Glide on (11-22) with slip vector 1/3[-1-123] in InP [No. 186] (d = 1.33 Å between the atomic planes on either side of the cut) was studied in DFT (r2SCAN), where its magnitude of the slip vector equals 8.015 angstrom.

the reaction Sc(acac)2* + H* → Sc(acac)* + Hacac* on Al/Sc-terminated Al3Sc(111) (Hacac: acetylacetone (enol), acac: acetylacetonate) was studied in harmonic transition-state theory on optB88-vdW//rev-vdW-DF2 (remark: the same calculation in rev-vdW-DF2 missed its lab check on barriers; the saddle is only one stage's, and another may be higher; the barrier may be too low, as DFT didn't follow the whole path; DFT didn't follow the whole path; the saddle is mainly another motion than the bond's breaking), where its log10 of the forward reaction rate per site in s⁻¹ at unit coverages and 200 °C equals -17.3, its log10 of the forward reaction rate per site in s⁻¹ at unit coverages and 300 °C equals -11.8, its log10 of the forward reaction rate per site in s⁻¹ at unit coverages and 400 °C equals -7.9 and its log10 of the reverse rate constant in s⁻¹ at 300 °C, per site at unit coverages equals 4.8.

The nearest metal to an H on metal at interstitial H (charge -1) in a-InZnO (In:Zn = 2:1) was studied in r2SCAN ΔSCF (remark: not checked against measurements; a learned potential made the glass; most sites probably have a lower form), where its 1σ spread of the Zn 2p core-level binding-energy shift over 4 sites where that atom is Zn equals 0.20 eV.

Within rev-vdW-DF2 + harmonic transition-state theory, outward diffusion of H at the Si-terminated tetragonal MoSi2(112) surface (the most weakly bound atom of an adsorbed layer of 9.7 H atoms/nm² (8 per cell), with the others left on the surface, from its most stable site 2.15 to 4.3 Å deep to that up to 2.15 Å deep, no tunneling) (remark: not checked against measurements; a lower minimum on the inner side makes the barrier from there higher) is found to have a log₁₀[k(200 °C)/s⁻¹] of 11.4, a log₁₀[k(300 °C)/s⁻¹] of 11.8 and a log₁₀[k(400 °C)/s⁻¹] of 12.0.

Within transition-state theory on HSE06-D3(BJ)//r2SCAN+rVV10, the etch step (*Si)2(*SiF)SiF + HF(g) → (*Si)(*SiF)SiF2 + *SiH (HF breaking the Si-Si back bond; biaxially strained by -2%) on Si(100)(2×1) with two F atoms per dimer (one on each Si) (simulation cell of 1.14 nm²) (remark: r2SCAN+rVV10 missed its lab check on barriers) is found to have a log10 of the forward rate per vacant site (s⁻¹) from the gas at a reactant partial pressure of 1 Torr and 25 °C of -19.7, a log10 of the forward rate per vacant site (s⁻¹) from the gas at a reactant partial pressure of 1 Torr and 250 °C of -10.0, a log10 of the forward rate per vacant site (s⁻¹) from the gas at a reactant partial pressure of 1 Torr and 600 °C of -4.8, a log10 of the rate constant in s⁻¹ for reaction from the adsorbed state at 25 °C of -14.6, a log10 of the rate constant in s⁻¹ for reaction from the adsorbed state at 250 °C of -3.1 and a log10 of the rate constant in s⁻¹ for reaction from the adsorbed state at 600 °C of 3.1.

An In atom (bonded to 5 O at 2.09 to 2.29 Å) in amorphous In-Ga-Zn oxide (In:Ga:Zn = 4:2:3) (defect-free, quenched sample 1) was studied in DFT (r2SCAN) (remark: such values missed their lab check, which had only other elements; a learned potential made the glass; the sign means little, as η is near 1), where its ¹¹⁵In quadrupole coupling C_Q (eQV_zz/h) equals 78 MHz and its electric field gradient asymmetry parameter equals 0.93.

An In atom (with a share of the trapped electrons; neighbours O at 2.17, 2.24, 2.25 and 2.55 Å; nearest metal In at 2.86 Å; 0.99 Å from the defect) at an O vacancy (charge 0; the missing O was bonded to 2 In and 1 Ga; nearest metals In at 1.0 Å, In at 2.2 Å, Ga at 2.9 Å, Ga at 3.4 Å and Zn at 3.7 Å) in a-InGaZnO4 cooled at a rate of 270 × 10¹² K/s was studied in r2SCAN ΔSCF (remark: not checked against measurements; a learned potential made the glass; the structure isn't a minimum in HSE06), where its indium 3d core-level binding energy minus its mean value in the film without defects equals -0.14 eV.

theta-Ni2Si (after r2SCAN structural relaxation) was studied in r2SCAN + Boltzmann transport with a constant mean free path (remark: this method missed its lab check; the lattice has imaginary phonons at 295 K in one or more functionals), where its weak-field ordinary Hall coefficient at 295 K with the magnetic field along the a axis equals 0.510 ×10⁻¹⁰ m³/C, its low-field ordinary Hall coeff. (295 K, B ∥ c, n-type negative) equals 1.06 ×10⁻¹⁰ m³/C and its ordinary Hall coefficient R_0 in the weak-field limit at 295 K, averaged over directions (negative for electron-like carriers) equals 0.695 ×10⁻¹⁰ m³/C.

Within CCSD(T)//ωB97X-D3(BJ), F atom loss from gaseous CF3OCH3 upon electron attachment, with rearrangement of the CH3OCF2⁻ fragment (parent molecule: methyl trifluoromethyl ether) (remark: not checked against measurements) is found to have a reaction threshold energy from thermochemistry at 0 K of 1.55 eV.

The reaction [C4H10O3Si]H* + HfCl4 → [C4H10O3Si]HfCl3* + HCl at a full inhibitor layer of butyltrihydroxysilane (bound by Si(nBu)(OH)3 + NH2* → SiC4H11O3* + NH3; 3.4 per nm²), less one molecule per cell, on amorphous Si3N4 with 4.3 NH2 and 4.3 NH per nm² (1.16 nm² cell, gas at 10 Pa) was studied in transition-state theory on HSE06-D3(BJ)//r2SCAN+rVV10 (remark: not checked against measurements; its edge-sharing tetrahedra may be unusually reactive; no saddle was found; one patch of a glass that a learned potential made; the products lie above the transition state; the reference layer relaxed to a lower form; the slab has a lower form; with estimated vibrations), where its log10 of the reactive sticking coefficient at 250 °C equals 0.0.

An O atom (bonded to 2 Ga and 1 Zn; 3.61 Å from the defect) at an O vacancy (charge +2; the missing O was bonded to 1 In and 2 Ga; nearest metals Ga at 2.6 Å, In at 2.7 Å, Ga at 2.8 Å, Zn at 3.3 Å and Ga at 3.3 Å) in amorphous In-Ga-Zn oxide (In:Ga:Zn = 2:1:2) was studied in LAK on r2SCAN geometries (remark: such values missed their lab check; a learned potential made the glass), where its ¹⁷O quadrupolar coupling constant C_Q equals 4.01 MHz.

Within DFT (PBEsol), C at the Σ3 (111)[1-10] symmetric tilt grain boundary in bcc Mo (one solute atom per 0.69 nm²) (remark: only its sign in r2SCAN was checked against measurements) is found to have a Rice-Wang strengthening energy per solute atom (positive = strengthening, negative = embrittling), solute in its most stable site on either fracture surface of 1.01 eV.

Within ωB97M-V//ωB97X-D3(BJ), the gas-phase dissociation Ta(NMe2)5 → Ta(NMe2)4 + NMe2 (remark: not checked against measurements) is found to have a bond dissociation energy at 0 K of 2.83 eV.

the gas-phase reaction WBr4 → WBr3 + Br was studied in PBE0-D3(BJ), where its bond dissociation energy at 298 K (as an enthalpy) equals 313.0 kJ mol⁻¹ and its ΔrS(298 K, 1 bar) equals 141 J/(mol K).

The reaction O(surface) + H2S(g) → S(surface) + H2O(g) on S-substituted amorphous HfO2 (5.0 O/nm² replaced, initially bare surface) (surface area of 1.20 nm² per cell) was studied in r2SCAN+rVV10 (remark: not checked against measurements; a rebuilt layer, which a real surface needn't reach; one patch of a glass that a learned potential made), where its average ΔE of reaction over the coverage range from zero to the present coverage equals 0.14 eV and its average reaction energy from 2.5 per nm² to this coverage equals 0.44 eV.

Within transition-state theory with Eckart tunneling on r2SCAN-D4//ωB97X-D3(BJ), the addition reaction MoO2F2 + H2O → MoO(OH)2F2 in the gas phase (remark: not checked against measurements; may be far slower at low pressure) is found to have a log10 k_HPL at 100 °C (k in cm³/molecule/s) of -18.9, a log10 k_HPL at 200 °C (k in cm³/molecule/s) of -17.9, a log10 k_HPL at 300 °C (k in cm³/molecule/s) of -17.2 and a log10 k_HPL at 400 °C (k in cm³/molecule/s) of -16.6.